Calculated properties

Crystal  Case  Method  Distance from the Nb atom to its nearest neighbour, S (charge +2) [Å]  Displacement of the Nb atom from the lattice site (charge +2) [Å]  Distance from the Nb atom to its nearest neighbour, S (charge +1) [Å]  Displacement of the Nb atom from the lattice site (charge +1) [Å]  Distance from the Nb atom to its nearest neighbour, S (charge 0) [Å]  Displacement of the Nb atom from the lattice site (charge 0) [Å]
cubic zinc monosulfide  Nb_Zn  r2SCAN meta-GGA  2.37  0.05  2.41  0.05  2.43  0.27